When F18K2Nb6Sr (R-3) is calculated with r2SCAN, the ΔEf is -3.1 eV/atom.
When leiteite (As2O4Zn) is calculated with r2SCAN+rVV10, the electron effective mass m* is 0.99 m₀.
We ran r2SCAN on FeNbPd4 (Cmmm) and found that its d ln μ/d ln V of the magnetic moment μ is 0.58 and its modulus of hydrostatic compression is 180 GPa.
When BaK2O7Pu2 (I4/mmm) is calculated with r2SCAN+U, the atomic volume is 17 Å³/atom.
When NaGd(SO4)2·H2O (P3221) is calculated with r2SCAN, the hole eff. mass (ab plane) is 7.9 m₀.
When TbMg2 (P63/mmc) is calculated with r2SCAN, the small-sphere absorption in water over the 400–700 nm range is 22 μm²/μm³ and the small-sphere absorption in water over the 700–1350 nm range is 6.1 μm²/μm³.
When fluorite-type LuH2 (Fm-3m) is calculated with r2SCAN, the real part of the dielectric function at 633 nm is 1.6 and the imaginary dielectric function ε2(633 nm) is 0.37.
When AgB3O5 (Pna21) is calculated with r2SCAN, the principal EFG component Vzz at the Ag site is -5.39 ×10²¹ V/m² and the EFG asymmetry parameter η at the Ag site is 0.20.